Simulation summary

According to MS-B86bl, Ba2Ir2Al7Cd (P2/m) (remark: doubtful: it includes the strain energy of another functional's geometry) has an E_f of -0.43 eV per atom.